First-principles data

At the GGA-PBEsol level, a carbon substitutional on phosphorus in TlGaPAs [Pmm2, No. 25] (25% C-doped, -0.75% (001) epitaxial strain ({001} in tetragonal indexing)) shows a computed gap between the highest occupied and lowest unoccupied levels of 0.000 eV. According to HSE06 hybrid DFT, a selenium substitutional on antimony in NaSnSb [P63mc, No. 186] (substituted fraction x = 1/8) (remark: doubtful: the moment doesn't fit the electron count, so bands are partly filled on this k-mesh) has a computed gap between the highest occupied and lowest unoccupied levels of 0.000 eV, a total magnetic moment per cell of 0.500 μ_B and a maximum local spin moment of 0.048 μ_B. At the GGA-PBE level, a copper substitutional on germanium in SnGeSeTe [Pmm2, No. 25] ((001) biaxial strain ε_∥ = -0.75% (ordered-cell indexing), 25% Cu) shows a computed gap between the highest occupied and lowest unoccupied levels of 0.000 eV. According to GGA-PBEsol, Si8Ge7S [Cm, No. 8] (intermediate defect pair) has a computed gap between the highest occupied and lowest unoccupied levels of 0.000 eV.